DFT results

Zr(CH3) adsorbed on Si-terminated ZrSi2(021) (axes c < a < b) / RPBE//rev-vdW-DF2 (remark: the same calculation in rev-vdW-DF2 missed its lab check) / ΔEf (vs. Zr(s), CH4(g), H2(g)): -0.13 eV
Cl_O in amorphous In-Ga-Zn-O (In:Ga:Zn = 2:3:1), charge +1, as a chloride ion, with Cl bonded to Ga at 2.34 Å, Ga at 2.63 Å, In at 2.64 Å / r2SCAN (remark: a learned potential made the glass) / highest harmonic vibrational frequency of the defect atoms (host fixed): 282 cm-1 / net charge on that Cl (Bader partitioning): -0.64 e
scission of surface-bound CHCHC(CCH)CHC into surface-bound CHCC(CH)CHC and CH on Ru(10-15) / optB88-vdW//rev-vdW-DF2 (remark: the same calculation in rev-vdW-DF2 missed its lab check) / activation energy (Ea) relative to the adsorbed reactant state: 1.28 eV
amorphous TiO2 surface with an OH density of 4.1 nm⁻², reaction [C6H5N]H* + Ru(EtCp)2 → [C6H5N]Ru(EtCp)* + EtCpH (Ru(EtCp)2 = bis(ethylcyclopentadienyl)ruthenium) at a full inhibitor layer of aniline (bound by aniline + OH* → C6H6N* + H2O; 2.7 per nm²), supercell area 1.46 nm², p_gas = 10 Pa / transition-state theory on HSE06-D3(BJ)//r2SCAN+rVV10 (remark: not checked against measurements; an unconfirmed saddle; one patch of a glass that a learned potential made; the separated products may be too high; with estimated vibrations) / lg(r_net / s⁻¹) per site, competing pathways excluded, T = 150 °C: -20.8 / lg(r_net / s⁻¹) per site, competing pathways excluded, T = 250 °C: -17.1 / lg(r_net / s⁻¹) per site, competing pathways excluded, T = 350 °C: -14.6
gas-phase dissociative electron attachment e⁻ + GeCl2(NMe2) → GeCl2 + NMe2⁻ / B2GP-PLYP-D3(BJ)//ωB97X-D3(BJ) (remark: not checked against measurements) / Eth (thermochemical, 0 K): 0.85 eV
amorphous mixed oxide of indium, gallium and zinc in the atomic proportions 3:1:1, O atom (bonded to 1 In and 2 Ga; 3.30 Å from the defect) at an O vacancy (charge 0; the missing O was bonded to 3 In and 1 Ga; nearest metals Ga at 1.6 Å, In at 1.8 Å, In at 2.4 Å, In at 2.7 Å and In at 3.4 Å) / HSE06 on r2SCAN geometries (remark: such values missed their lab check; a learned potential made the glass) / ¹⁷O quadrupole coupling constant (C_Q): 5.78 MHz
amorphous mixed oxide of indium, gallium and zinc in the atomic proportions 3:1:2, In atom (neighbours O at 2.05, 2.13, 2.17 and 2.18 Å; H at 1.84 Å; nearest metal Zn at 3.05 Å; 1.84 Å from the defect) at an O vacancy holding one H (charge 0; as H on metal; the missing O was bonded to 3 In; nearest metals In at 2.0 Å, In at 2.2 Å, In at 2.4 Å, Zn at 3.4 Å and Zn at 3.5 Å) / r2SCAN (remark: a learned potential made the glass; it may ionize in a larger cell; this form is never the stable one in HSE06) / s contribution to the local spin moment in the PAW sphere: 0.025 electrons / p component of the local spin magnetization in the PAW sphere: 0.027 electrons / on-site d spin population (PAW sphere): 0.003 electrons
binding equilibrium C6H5O7³⁻ + [Sr(H2O)9]²⁺ ⇄ [Sr(C6H5O7)(H2O)5]⁻ + 4 H2O (aqueous), ligand, in any protonation state: citrate / r2SCAN-D4/SMD//B3LYP-D4 with no outer waters (remark: the same calculation in ωB97M-V/SMD missed its lab check; the method's mean absolute error on like measurements is 8.8 log units) / log10 of the complex formation constant at 25 °C: 11.9
a-InGaZnO4 at a low density of 5.24 g/cm³, In atom (bonded to 6 O at 2.08 to 2.28 Å), defect-free quenched configuration #2 / r2SCAN (remark: such values missed their lab check, which had only other elements; a learned potential made the glass) / indium-115 quadrupolar coupling C_Q: -158 MHz / electric field gradient asymmetry parameter: 0.85
substitutional Al at a site 2.2 Å below the Nb(110) surface / RPBE on rescaled rev-vdW-DF2 geometries (remark: the same calculation in rev-vdW-DF2 missed its lab check on pure metals) / substitutional formation energy E_form (Al supplied by solid aluminum, Nb removed to solid niobium): -0.44 eV / segregation energy relative to the equivalent site 4.6 Å below the surface (negative if this site is favored): 0.25 eV
gas-phase reaction WF6 + cyclo[OSiH2OSiH2OSiH2] → W(OSiH2OSiH2OSiH2F)F5, second reactant: a molecular model of a siloxane ring of three Si; surface modeled: silica / transition-state theory with Eckart tunneling on PW6B95-D3(BJ)//ωB97X-D3(BJ) (remark: not checked against measurements; part of the path wasn't followed, so the barrier may be higher) / log₁₀[k∞(100 °C)/(cm³ molec⁻¹ s⁻¹)]: -24.2 / log₁₀[k∞(200 °C)/(cm³ molec⁻¹ s⁻¹)]: -22.1 / log₁₀[k∞(300 °C)/(cm³ molec⁻¹ s⁻¹)]: -20.8 / log₁₀[k∞(400 °C)/(cm³ molec⁻¹ s⁻¹)]: -19.8
H transfer to the surface, SiHOC(CH3)(CHC(CH3)(O))* → SiOC(CH3)(CHC(CH3)(O))* + H*, on Mo(111) / RPBE//rev-vdW-DF2 (remark: not checked against measurements) / reaction energy for separately adsorbed reactants and products: -0.26 eV
amorphous In-Ga-Zn oxide (In:Ga:Zn = 1:1:4), O atom (bonded to 2 In, 1 Ga and 1 Zn; 2.83 Å from the defect) at an O vacancy holding one H (charge -1; as H on metal; the missing O was bonded to 1 In and 3 Zn; nearest metals Zn at 1.6 Å, Zn at 1.8 Å, In at 2.0 Å, Zn at 2.1 Å and Zn at 3.5 Å) / HSE06 on r2SCAN geometries (remark: such values missed their lab check; a learned potential made the glass; it may ionize in a larger cell; metals trap two of the electrons, and in HSE06 such forms are almost never as stable as charge +1) / ¹⁷O quadrupole coupling constant (C_Q): -2.69 MHz
adsorbate-free Ir (111) facet, F atom (bonded to C; one of 3 alike) of intact adsorbed CF3COOH, adsorption density 0.98 nm⁻² / r2SCAN+rVV10 / d(F–C): 1.34 Å / height above the topmost non-hydrogen atom of the adsorbate-free surface: 3.2 Å
reaction Pt(CH3)2(CO)2(g) + SiH4(g) → PtSi(s) + 2 CO(g) + 2 H2(g) + 2 CH3(g) / optB88-vdW//rev-vdW-DF2 (remark: this method missed its lab check, putting depositions too far uphill) / ΔE_rxn (electronic): 2.66 eV / ΔG_rxn (200 °C, each gas at 1 bar): -0.17 eV / ΔG_rxn (300 °C, each gas at 1 bar): -0.68 eV / ΔG_rxn (400 °C, each gas at 1 bar): -1.20 eV
As in place of one Rh atom in the top plane of the Rh(100) surface / rev-vdW-DF2 / height h of As above the top atoms of the bare surface: 0.04 Å / distance of As from the ideal lattice position: 0.04 Å / nearest-neighbor As–Rh distance: 2.67 Å / net Bader charge of As: 0.09 e / max. host atom displacement: 0.02 Å
monoclinic La2C2Cl in C2/c, #15, r²SCAN geometry, b < c < a setting / r2SCAN + Boltzmann transport with a constant mean free path (remark: not checked against measurements) / transverse ordinary magnetoresistance Δρ/ρ0 (three-axis mean, B × mean free path = 100 T·nm): 1.5 % / transverse ordinary magnetoresistance Δρ/ρ0 (three-axis mean, B × mean free path = 1000 T·nm): 40 % / longitudinal orbital MR (three-axis average, field × mean free path = 100 T nm): 1.6 % / longitudinal orbital MR (three-axis average, field × mean free path = 1000 T nm): 35 %
Cd–Bi pair (neutral atoms, isolated), ΔE = E_pair − ΣE_atom, lowest electronic state identified / scalar-relativistic Hartree-Fock (remark: not checked against measurements) / interaction energy at a separation of 0.4 Å: 8731.0 eV / interaction energy at a separation of 0.45 Å: 6125.5 eV / interaction energy at a separation of 0.5 Å: 4451.7 eV / interaction energy at a separation of 0.6 Å: 2520.8 eV / interaction energy at a separation of 0.7 Å: 1471.5 eV / interaction energy at a separation of 0.8 Å: 883.8 eV
otherwise H-terminated Si(111), reaction SbH3(g) → SbH2* + H* (dissociative adsorption) at two neighbouring top atoms (bare Si and bare Si), surface cell area 1.15 nm² / r2SCAN+rVV10 (remark: not checked against measurements) / pre-reaction adsorption energy, negative when bound: -0.74 eV / product energy referenced to the separated reactants: -2.90 eV
diamond (carbon), B–H defect pair (B_C–H_i), charge 0, atom: B with 1 H at 1.19 Å and 4 C at 1.53 to 1.87 Å, part of the defect / HSE06 ΔSCF on r2SCAN geometries (remark: such values missed their lab check, which had only other elements) / ΔEB(B 1s) relative to B_C (q = -1): 2.82 eV
splitting of chemisorbed AlH3Cl into adsorbed AlH3 and a chlorine adatom on Al-terminated θ-CuAl2(001) / RPBE//rev-vdW-DF2 (remark: this method puts whole depositions too far uphill) / reaction energy for separately adsorbed reactants and products: 0.02 eV
orthorhombic Lu6Ni2Ga in Immm, #71, r2SCAN-relaxed structure, a < b < c / PBEsol / ballistic conductance per unit area across the (001) plane: 0.204 ×10¹⁵ S/m² / ballistic conductance per unit area across the (100) plane: 0.288 ×10¹⁵ S/m² / ballistic conductance per unit area across the (010) plane: 0.225 ×10¹⁵ S/m² / ballistic conductance per unit area across the (110) plane: 0.265 ×10¹⁵ S/m² / ballistic conductance per unit area across the (101) plane: 0.263 ×10¹⁵ S/m² / ballistic conductance per unit area across the (011) plane: 0.216 ×10¹⁵ S/m²
Ga-substituted wurtzite Al0.75Sc0.25N (8.33% cation-site substitution), (0001) film, 0% biaxial strain, one Al32Sc12Ga4N48 SQS, single-domain / PBEsol (remark: the same calculation in r2SCAN+rVV10 missed its lab check) / d33,f along the film normal: 9.51 pm/V
Sb adatom on a free-standing 1H-MoSe2 monolayer with a V_Se2 column vacancy (top and bottom Se of the same column missing) / HSE06+rVV10 on r2SCAN+rVV10 geometries (remark: not checked against measurements; leaving the opening costs more) / penetration barrier through the sheet from the landing site: 1.84 eV
ligand substitution [Zn(H2O)6]²⁺ + HO2⁻ ⇄ [Zn(HO2)(H2O)5]⁺ + H2O in aqueous medium, ligand, in any protonation state: peroxide / ωB97M-V/SMD//B3LYP-D4 with 12 explicit outer waters (remark: this method missed its lab check; the method's mean absolute error on like measurements is 1.8 log units) / log10 of the complex formation constant at 25 °C: 4.2 / standard Gibbs energy of reaction (ΔrG°) at 25 °C: -24.1 kJ/mol
alpha-quartz SiO2 in P3221, Ga on Si's site, net spin 2 μB at charge +1 and 1 μB at charge 0, in a metastable form at charge 0 / r2SCAN (remark: one charge would lose its carrier to a band; such values missed their lab check) / photoluminescence linewidth at 0 K for recombination of a conduction-band electron with the defect in charge state +1: 0.49 eV
H adatom layer on Ti5Si3(0001) terminated by both Si and Ti atoms, 1.44 nm² surface supercell / optB88-vdW//rev-vdW-DF2 (remark: not checked against measurements; lies above a mixture of thinner and denser layers in rev-vdW-DF2; its magnetic state may differ from rev-vdW-DF2's) / average formation energy per adsorbate with respect to H2 gas, 8.3 adsorbates/nm²: -0.54 eV / average formation energy per adsorbate with respect to H2 gas, 12.5 adsorbates/nm²: -0.41 eV
SrHfO3 perovskite (2 Y_Hf + 1 O vacancy per 8 f.u.), lowest in energy of the configurations tested, no applied stress, space group Pm, referred to pseudocubic axes a ≤ b ≤ c / LDA (remark: the same calculation in r2SCAN+rVV10 missed its lab check) / frequency of the soft mode polarized along a: 65 cm-1 / b-axis soft-mode frequency: 226 cm-1 / polar soft-mode frequency ωSM along c: 66 cm-1 / fraction of the a-axis ionic permittivity due to the soft mode: 0.20 / soft-mode fraction of the ionic dielectric tensor component ε_ion,bb: 0.10 / soft-mode fraction of the ionic dielectric constant along c: 0.08
amorphous HfO2 surface with an OH density of 6.7 nm⁻², bis(cyclopentadienyl)ruthenium adsorbed, 1.19 nm² surface unit cell / transition-state theory on HSE06-D3(BJ)//r2SCAN+rVV10 (remark: not checked against measurements; one patch of a glass that a learned potential made) / kB T² d ln k_des/dT for molecular desorption at 250 °C: 1.13 eV / log10[k_des,mol (s⁻¹)] at 150 °C: 2.8 / log10[k_des,mol (s⁻¹)] at 250 °C: 5.4 / log10[k_des,mol (s⁻¹)] at 350 °C: 7.1 / log10[k_des,mol (s⁻¹)] at 450 °C: 8.3
Co adsorbed on free-standing single-layer 2H-WS2 / HSE06 (remark: such sites, shapes and spins missed their lab check) / Bader (QTAIM) charge of the Co atom, q = 0: 0.45 e / μ_spin, net, at charge -1: 0.0 μ_B / nearest-neighbor distance of the Co atom (to S) in the -1 charge state: 2.04 Å / height of the Co atom above the outermost atomic plane (q = -1): 0.89 Å / Bader (QTAIM) charge of the Co atom, q = -1: 0.23 e
the reaction CH3CNHCH2* → CH3CNCH2* + H* on Ni-terminated δ-Ni2Si(100) (axes b < a < c) / harmonic transition-state theory on r2SCAN+rVV10//rev-vdW-DF2 (remark: the same calculation in rev-vdW-DF2 missed its lab check on barriers) / base-10 logarithm of the forward reaction rate constant in s⁻¹ at 200 °C: 0.9 / base-10 logarithm of the forward reaction rate constant in s⁻¹ at 300 °C: 3.0 / base-10 logarithm of the forward reaction rate constant in s⁻¹ at 400 °C: 4.5 / log10 of the reverse rate coefficient in s⁻¹ per surface site at 300 °C, for unit coverages of the reacting species: 3.1
gas-phase dissociation Ta(NtBu)(NH2)3 → Ta(NtBu)(NH2)2 + NH2 / r2SCAN-D4//ωB97X-D3(BJ) (remark: not checked against measurements) / bond dissociation energy at 0 K: 4.27 eV